DFT results

Crystal	Case	Method	Remark	E<sub>t</sub> − E<sub>v</sub> (+1/0), 4H-SiC [eV]	E<sub>t</sub> − E<sub>v</sub> (0/-1), 4H-SiC [eV]
La on Si's site with added H near the interface of nitrided SiO2 on the polar faces of 4H-SiC	2.9 Å into 4H-SiC from interface 1, Si face (0001) of 4H-SiC against nitrided SiO<sub>2</sub>	HISS	one site in one model; not checked against measurements	0.98	2.67